Calculations on Al3Ir in P63/mmc (r2SCAN structure) with DFT (PBEsol) yield an a-axis ρ₀λ figure of merit in the constant-mean-free-path approximation of 30.3 ×10⁻¹⁶ Ω m², a c-axis ρ₀λ figure of merit in the constant-mean-free-path approximation of 16.6 ×10⁻¹⁶ Ω m² and a constant-mean-free-path ρλ (harmonic mean over the three principal axes) of 23.8 ×10⁻¹⁶ Ω m².
With HSE06 on r2SCAN+rVV10 geometries, we obtain for Y-doped wurtzite Al0.67Sc0.33N with Y on 12.5% of cation sites (stress-free, one quasi-random Al26Sc16Y6N48 cell, lowest unconstrained path found for polarization reversal in 48 formula units) (remark: not checked against measurements) a polarization reversal barrier of 49.7 meV per formula unit.
Calculations on P substituting for Mo at the (112)[1-10] symmetric tilt grain boundary in C11b MoSi2 (one solute atom per 0.82 nm²) with DFT (PBEsol) (remark: not checked against measurements; the solute relaxes over 1 Å off that site) yield a segregation energy at the most stable site, relative to a substitutional site in bulk MoSi2 (negative = favorable segregation) of -2.42 eV.
Calculations on an isolated Cu adatom on a pseudomorphic Ru monolayer on Rh(111) with DFT (PBEsol) (remark: the added element's arrangement is assumed) yield a shortest distance to an Ru atom at the most stable adsorption site of 2.47 angstrom, a height above the topmost atom of the clean surface at the most stable adsorption site of 1.88 angstrom, a Bader charge at the most stable site of 0.09 e, an absolute Hirshfeld spin moment of the adatom at its most stable site of 0.00 Bohr magnetons and a hcp versus fcc hollow energy difference, hcp minus fcc of -0.017 eV.
Calculations on EtNH2 adsorbed on bare NiAl(110) (coverage 1.08 per nm², intact) with rev-vdW-DF2 yield a shortest bond from adsorbate N to surface Al of 2.08 angstrom.
With r2SCAN meta-GGA, we obtain for P_Ca in fluorite calcium difluoride (remark: this charge state isn't settled) a shortest P–F bond length, q = -1 of 2.03 angstrom, a P off-site displacement, q = -1 of 1.14 angstrom, a shortest P–F bond length, q = -2 of 1.80 angstrom, a P off-site displacement, q = -2 of 1.06 angstrom, a shortest P–F bond length, q = -3 of 2.15 angstrom and a P off-site displacement, q = -3 of 1.29 angstrom.
Calculations on the reaction W((CH3)3CN)2(N(CH3)2)2* → W(CH3C(CH2)(CH3)N)((CH3)3CN)(N(CH3)2)2* + H* on Si-terminated tetragonal WSi2(112) with r2SCAN+rVV10//rev-vdW-DF2 (remark: this method puts whole depositions too far uphill) yield a reaction energy relative to isolated adsorbed species, without coadsorbate interactions of -1.06 eV.
Calculations on an O atom (bonded to 2 In and 1 Zn; 2.96 Å from the defect) at interstitial H (charge -1; as H on metal; nearest metals Zn at 1.6 Å, In at 2.1 Å, Ga at 2.7 Å, In at 2.8 Å and In at 3.3 Å) in amorphous In-Ga-Zn oxide (In:Ga:Zn = 2:2:1) with LAK on r2SCAN geometries (remark: such values missed their lab check; a learned potential made the glass; usually not the lowest form at this charge; includes a lasting rearrangement of the glass) yield a NQCC C_Q for ¹⁷O of 4.52 MHz.
Calculations on bis(ethylcyclopentadienyl)ruthenium adsorbed on a full inhibitor layer of benzenethiol (bound by PhSH → C6H5* + S* + ½ H2; 1.9 per nm²) on Ru(0001) (clean surface) (1.57 nm² cell) with r2SCAN+rVV10 yield a smallest separation between an H atom of the molecule and an S atom of an inhibitor of 2.82 angstrom, a vertical distance of the precursor's Ru above the undisturbed layer's highest heavy atom of 3.3 angstrom and an adsorbate net charge from Bader analysis of -0.01 e.
With PBE0-D3(BJ), we obtain for the gas-phase reaction RhH(PF3)4 → RhH(PF3)3 + PF3 (remark: not checked against measurements) a BDE at 298 K of 134.6 kJ mol⁻¹ and a reaction entropy change at 298 K, 1 bar of 205 J/(mol K).
With harmonic transition-state theory on r2SCAN+rVV10//rev-vdW-DF2, we obtain for Ti(NH)I3* → Ti(HI)NI2* on N/Ti-terminated TiN(100) (remark: the same calculation in rev-vdW-DF2 missed its lab check on barriers) a base-10 logarithm of the forward reaction rate constant in s⁻¹ at 200 °C of -14.0, a base-10 logarithm of the forward reaction rate constant in s⁻¹ at 300 °C of -9.2 and a base-10 logarithm of the forward reaction rate constant in s⁻¹ at 400 °C of -5.8.
With ωB97M-V//r2SCAN+rVV10 with a CCSD(T) cluster correction, we obtain for the reaction O-H* + SiMe3(NC4H8) → O-SiMe2(NC4H8)* + CH4 (first ligand exchange) on amorphous SiO2 with 4.1 OH per nm² (1.45 nm² cell) (remark: r2SCAN+rVV10 missed its lab check on barriers; a barrierless path may exist; one patch of a glass that a learned potential made; the reference surface relaxed to a lower form) an Ea from the adsorbed state of 1.79 eV, a relative energy of the transition state (zero = separated reactants) of 0.69 eV and an Eb,rev referenced to the adsorbed products of 2.66 eV.
With B2GP-PLYP-D3(BJ)//ωB97X-D3(BJ), we obtain for the loss of Br⁻ from VOBr3 on gas-phase electron attachment to leave neutral VOBr2 (remark: not checked against measurements) an Eth (thermochemical, 0 K) of 0.15 eV.
With r2SCAN meta-GGA, we obtain for a Ga atom (bonded to 4 O; 3.52 Å from the defect) at interstitial H (charge -1; as a hydroxyl; nearest metals Zn at 2.6 Å, In at 2.7 Å, Ga at 2.7 Å, Zn at 2.8 Å and Ga at 2.9 Å) in InGaZnO4 in a low-density amorphous state at 4.75 g/cm³ (remark: such values missed their lab check; a learned potential made the glass; metals trap two of the electrons, and in HSE06 such forms are almost never as stable as charge +1; includes a lasting rearrangement of the glass; the sign means little, as η is near 1) a nuclear quadrupole coupling constant C_Q of ⁷¹Ga of -16.7 MHz and an electric-field-gradient (EFG) asymmetry η of 0.90.
With scalar-relativistic r2SCAN, we obtain for a pair of neutral Cr and Y atoms in vacuum (lowest electronic state found, relative to the separate atoms) (remark: not checked against measurements) an interatomic potential energy U(r) at r = 0.25 Å of 9693.1 eV, an interatomic potential energy U(r) at r = 0.3 Å of 6430.6 eV, an interatomic potential energy U(r) at r = 0.35 Å of 4317.7 eV, an interatomic potential energy U(r) at r = 0.4 Å of 2972.1 eV, an interatomic potential energy U(r) at r = 0.45 Å of 2128.5 eV and an interatomic potential energy U(r) at r = 0.5 Å of 1565.0 eV.
With ωB97X-D3(BJ), we obtain for the transition state of the gas-phase abstraction Ir(MeCp)(chd) + H → Ir(cyclo[CH2CHCHCHCHCH])(MeCp) + H2 (doublet path; chd: 1,3-cyclohexadiene) a modulus of the imaginary frequency ω‡ of 1246 cm⁻¹, a Hirshfeld partial charge summed over the first reactant's atoms of 0.05 e and a summed atomic spin populations Σρ_spin of the reactant 1 fragment of 0.55.